Computed values

| formula | space group | functional | result |
|---|---|---|---|
| Y2AsS | R-3m | r2SCAN meta-GGA | crystal density 5.16 g/cm^3; energy relative to competing phases 2 meV per atom; total DOS at the Fermi energy 0.30 per eV per atom |
| TiVTc2 | Fm-3m | r2SCAN meta-GGA | crystal density 8.66 g/cm^3; energy relative to competing phases 6 meV per atom; cohesive energy (E_coh) 5.97 eV per atom; total DOS at the Fermi energy 0.71 per eV per atom |
| Na4ZnTeO6 | C2, monoclinic | r2SCAN meta-GGA | crystal density 4.60 g/cm^3; energy relative to competing phases -10 meV per atom; cohesive energy (E_coh) 3.79 eV per atom |
| BiAl(BO3)2 | R-3, rhombohedral | r2SCAN meta-GGA | crystal density 5.76 g/cm^3; energy relative to competing phases 3 meV per atom; cohesive energy (E_coh) 6.01 eV per atom |